Calculated properties

crystal & case & theory & remark & result \\
\hline
5-atom W nanocluster on the hydroxylated α-Al₂O₃(0001) surface carrying 15.3 bridging OH per nm² & lowest-energy geometry found, no chemical reaction with the support & PBEsol & the same calculation in r2SCAN+rVV10 missed its lab check; the intact adatom is only metastable; rests on an intact structure that is metastable against reacting with the surface & binding energy per atom relative to isolated adatoms (positive = bound) 4.35 eV \\
Co cluster of 4 atoms on β-Si₃N₄(10-10) carrying 4.5 NH₂/nm² and 4.5 NH/nm² & lowest-energy geometry found, no chemical reaction with the support & PBEsol & the same calculation in r2SCAN+rVV10 missed its lab check; may include a change of the surface itself; an atom lies within the surface & binding energy per atom relative to isolated adatoms (positive = bound) 2.07 eV; energy cost of splitting off one atom as an isolated adatom 2.51 eV \\